Computed values

DFT (LDA) gives a two-dimensional (2D) nanosheet of BiSbSe₃ (under an in-plane biaxial strain of +4.8%) (remark: doubtful) an E_vac − E_VBM of 6.20 eV.

DFT-PBE predicts that a sheet of Ge2SiP3 (+4.5% biaxial strain in its plane) has an E_vac − E_VBM of 5.59 eV.

HSE06@PBE predicts that a sheet of BiInSe3 (-1.6% biaxial strain in its plane) (remark: doubtful) has an E_vac − E_VBM of 6.54 eV.

HSE06@PBE gives a two-dimensional (2D) nanosheet of CaCl₂ (uniaxial strain εyy = -3%, y in-plane and ⊥ shortest lattice vector) an E_vac − E_VBM of 9.23 eV.

PBE0@PBE predicts that a two-dimensional (2D) nanosheet of PtSnSe₄ (uniaxial strain εyy = +2.4%, y in-plane and ⊥ shortest lattice vector) has an E_vac − E_VBM of 6.41 eV.

HSE06@PBE predicts that a two-dimensional (2D) nanosheet of MoS₂ (under an in-plane biaxial strain of +1.2%) has an E_vac − E_VBM of 6.09 eV.

DFT-PBE predicts that a sheet of TlI (+1.5% biaxial strain in its plane) has an E_vac − E_VBM of 5.45 eV.

DFT-PBEsol gives a two-dimensional (2D) nanosheet of GaTe an E_vac − E_VBM of 4.98 eV.

DFT-HSE06 predicts that a two-dimensional (2D) nanosheet of ordered ZnSe₀.₅Te₀.₅ (in the Sn₂SeTe lattice) (remark: doubtful: a control may not isolate what it is meant to, or may not be quite as described) has an E_vac − E_VBM of 6.05 eV.

HSEsol predicts that a two-dimensional (2D) nanosheet of CdI₂ (under an in-plane biaxial strain of +1%) has an E_vac − E_VBM of 7.07 eV.

DFT-PBEsol predicts that a two-dimensional (2D) nanosheet of PtSSe has an E_vac − E_VBM of 5.87 eV.

SCAN gives a two-dimensional (2D) nanosheet of Sb₂S₃ an E_vac − E_VBM of 5.66 eV.